[HSE06] NaGeP (P63mc), (10-10) surface, 12.5 Å film: mean nearest-neighbour (NN) spacing = 2.519 Å, extent of the slab's atomic coordinates along the surface normal = 12.59 Å, shortest interatomic distance d_min = 2.333 Å
[r2SCAN] Nb6 Pt1 V1 (I4/mmm, No. 139), (100)-oriented surface, 6.8 Å thick: mean nearest-neighbour (NN) spacing = 2.720 Å, extent of the slab's atomic coordinates along the surface normal = 4.599 Å, shortest interatomic distance d_min = 2.662 Å
[HSE06] ScNbCo2Sb2 (Pmn21), (110) surface, 11.3 Å film: mean nearest-neighbour (NN) spacing = 2.463 Å, extent of the slab's atomic coordinates along the surface normal = 10.61 Å, shortest interatomic distance d_min = 2.305 Å
[r2SCAN] Al3 Ga1 La1 (I4mm, No. 107), (100)-oriented surface, 10.6 Å thick: mean nearest-neighbour (NN) spacing = 2.728 Å, extent of the slab's atomic coordinates along the surface normal = 8.913 Å, shortest interatomic distance d_min = 2.519 Å